Compound  Space group  Case  Functional  Remark  Largest principal value of the r2SCAN+U BTE lattice thermal conductivity tensor at 600 K [W m-1 K-1]  κl,avg (600 K, isotopically pure, BTE, r²SCAN+U) [W m-1 K-1]  r2SCAN+U phonon thermal conductivity in the a direction at 600 K from Boltzmann transport theory [W m-1 K-1]  κ_lat,b (600 K, BTE, r²SCAN+U) [W m-1 K-1]  c-axis lattice thermal conductivity at 600 K from the Boltzmann transport equation with r2SCAN+U [W m-1 K-1]
GaCrO3  R-3  temperature: 600  r²SCAN+U  without scattering by spins  7.97  7.74  7.58  7.58  7.97